Computed values

According to LDA, a SnSSe (Se-Sn-S from the bottom) on ZrS₂ bilayer with the top layer displaced halfway from the AbC AbC toward the AbC BcA stacking (stacking sequence read from the bottom up, capital letters denote anions, lattice-matched by strain) (remark: not checked against measurements) has a bilayer energy minus that of the AbC AbC stacking sequence of 22.98 meV per unit cell, a distance from the top atomic plane of the lower layer to the bottom atomic plane of the upper layer of 2.976 Å and a dipole potential step (upper vacuum relative to lower vacuum) of -232.9 mV.